{"compound": "surface reaction CH3C(C)CHC_ads → CH2C(C)CHC_ads + H_ads on single-crystal Ru(0001)", "method": "RPBE//rev-vdW-DF2", "transition-state energy relative to the adsorbed reactant [eV]": 1.00}
{"compound": "the reaction Rh(acac)(CO)2* → Rh(acac)(CO)* + CO* on Al/Rh-terminated RhAl(110)", "system": "acac: acetylacetonate", "method": "rev-vdW-DF2", "remark": "this method missed its lab check", "transition-state energy relative to the adsorbed reactant [eV]": 0.51, "transition-state energy relative to the gas-phase reactant [eV]": -2.26}
{"compound": "scission of surface-bound CCCCC into surface-bound CCC and C2 on Mo(321)", "method": "optB88-vdW//rev-vdW-DF2", "remark": "the same calculation in rev-vdW-DF2 missed its lab check", "transition-state energy relative to the adsorbed reactant [eV]": 0.58}
{"compound": "I atom transfer from adsorbed SiF3I to the Si-terminated TaSi2(10-12) surface, leaving SiF3*", "method": "RPBE//rev-vdW-DF2", "remark": "the reactant is unbound in this method, so this means little", "transition-state energy relative to the adsorbed reactant [eV]": 0.54}
{"compound": "the reaction SiCl2N(CH3)2* → N(CH3)2* + SiCl2* on Si-terminated PtSi(011) (axes b < a < c)", "method": "r²SCAN+rVV10//rev-vdW-DF2", "remark": "the same calculation in rev-vdW-DF2 missed its lab check", "transition-state energy relative to the adsorbed reactant [eV]": 0.89}
{"compound": "bond-breaking step that turns adsorbed SiClI3 into adsorbed SiClI2 plus iodine adatom on Co/Si-terminated CoSi(100)", "method": "RPBE//rev-vdW-DF2", "remark": "an adsorbate has partly split", "transition-state energy relative to the adsorbed reactant [eV]": 0.03}
{"compound": "reaction Al(CH3CH(CH2)CH3)2(N(CH3)2)* → Al(CH3CH(CH2)CH3)2* + N(CH3)2* on Al-terminated Al3Ta(110)", "method": "rev-vdW-DF2", "remark": "this method missed its lab check", "transition-state energy relative to the adsorbed reactant [eV]": 0.73, "transition-state energy relative to the gas-phase reactant [eV]": -1.37}
{"compound": "CCCC(a) → CCC(a) + C(a) on the iridium (211) surface", "method": "r²SCAN+rVV10//rev-vdW-DF2", "remark": "the same calculation in rev-vdW-DF2 missed its lab check", "transition-state energy relative to the adsorbed reactant [eV]": 1.23}
{"compound": "dissociation of adsorbed SiICH3 into adsorbed CH3 and SiI on the Si-terminated (112) surface of tetragonal MoSi2", "method": "optB88-vdW//rev-vdW-DF2", "remark": "the same calculation in rev-vdW-DF2 missed its lab check; the surface itself rearranges", "transition-state energy relative to the adsorbed reactant [eV]": 1.30}
{"compound": "reaction TiH(N(CH3)2)2Cl* → Ti(N(CH3)2)2Cl* + H* on Al-terminated γ-TiAl(110)", "method": "rev-vdW-DF2", "remark": "this method missed its lab check", "transition-state energy relative to the adsorbed reactant [eV]": 0.29}
{"compound": "Rh(cyclo[C(CHCH3)CHCHCHCH])(cod)* → Rh(cod)* + cyclo[C(CHCH3)CHCHCHCH]* on Rh(111)", "system": "cod: 1,5-cyclooctadiene", "method": "optB88-vdW//rev-vdW-DF2", "remark": "the same calculation in rev-vdW-DF2 missed its lab check", "transition-state energy relative to the adsorbed reactant [eV]": 0.05}
{"compound": "the reaction CHNH* → HCN* + H* on Si-terminated TiSi(210) (axes b < c < a)", "method": "RPBE//rev-vdW-DF2", "transition-state energy relative to the adsorbed reactant [eV]": 1.35}
{"compound": "reaction Ti(CH3CH(CH3)OH)(CH3CH(CH3)O)(NH2)* → Ti(CH3CH(CH3)O)(NH2)* + CH3CH(CH3)OH* on N/Ti-terminated TiN(100)", "method": "r²SCAN+rVV10//rev-vdW-DF2", "remark": "the same calculation in rev-vdW-DF2 missed its lab check", "transition-state energy relative to the adsorbed reactant [eV]": 0.35}
{"compound": "H atom transfer from adsorbed SiHCl to the Si-terminated NiSi2(111) surface, leaving SiCl*", "method": "optB88-vdW//rev-vdW-DF2", "remark": "the same calculation in rev-vdW-DF2 missed its lab check", "transition-state energy relative to the adsorbed reactant [eV]": 0.46}
{"compound": "the reaction Ti(CH2)* → Ti* + CH2* on Si-terminated C54-TiSi2(111)", "method": "rev-vdW-DF2", "remark": "this method missed its lab check; the saddle has no imaginary mode on a rigid slab", "transition-state energy relative to the adsorbed reactant [eV]": 0.82}
{"compound": "surface reaction CH3N(CH)CH3_ads → CH3N(CH)CH2_ads + H_ads on single-crystal Cu(111)", "method": "r²SCAN+rVV10//rev-vdW-DF2", "remark": "the same calculation in rev-vdW-DF2 missed its lab check", "transition-state energy relative to the adsorbed reactant [eV]": 0.97}
{"compound": "SiHN(CH3)2* → N(CH3)2* + SiH* step on the Si-terminated ZrSi2(021) slab (bulk axes ordered c < a < b)", "method": "optB88-vdW//rev-vdW-DF2", "remark": "the same calculation in rev-vdW-DF2 missed its lab check", "transition-state energy relative to the adsorbed reactant [eV]": 0.34}
{"compound": "dissociation of adsorbed CH3CH into adsorbed CH3C and an adsorbed H atom on Si-terminated IrSi(011) (axes b < a < c)", "method": "r²SCAN+rVV10//rev-vdW-DF2", "remark": "the same calculation in rev-vdW-DF2 missed its lab check", "transition-state energy relative to the adsorbed reactant [eV]": 1.19}
{"compound": "the reaction HCO* → CH* + O* on Ni-terminated δ-Ni2Si(100) (axes b < a < c)", "method": "r²SCAN+rVV10//rev-vdW-DF2", "remark": "the same calculation in rev-vdW-DF2 missed its lab check", "transition-state energy relative to the adsorbed reactant [eV]": 1.00}
{"compound": "the reaction CHNH* → CH* + NH* on Al/Ni-terminated NiAl(110)", "method": "RPBE//rev-vdW-DF2", "transition-state energy relative to the adsorbed reactant [eV]": 0.93}
{"compound": "the reaction Mo(NH)F2* → Mo(NH)F* + F* on Mo/N-terminated β-Mo2N(001)", "method": "r²SCAN+rVV10//rev-vdW-DF2", "remark": "the same calculation in rev-vdW-DF2 missed its lab check", "transition-state energy relative to the adsorbed reactant [eV]": 0.46}
{"compound": "Al(N(CH3)2)(C2H5)* → Al(N(CH3)2)* + C2H5* on the Al-terminated Al3Ti(110) surface", "method": "RPBE//rev-vdW-DF2", "remark": "the top lies below the separated reactants or products", "transition-state energy relative to the adsorbed reactant [eV]": 0.77}
{"compound": "the reaction SiBrI* → SiI* + Br* on Si-terminated Mo3Si(110)", "method": "r²SCAN+rVV10//rev-vdW-DF2", "remark": "the same calculation in rev-vdW-DF2 missed its lab check", "transition-state energy relative to the adsorbed reactant [eV]": 0.40}
{"compound": "Ta(NH3)F2* dissociation to Ta(NH2)F2* + H* over ε-TaN(10-11) with N termination", "method": "r²SCAN+rVV10//rev-vdW-DF2", "remark": "the same calculation in rev-vdW-DF2 missed its lab check", "transition-state energy relative to the adsorbed reactant [eV]": 0.70}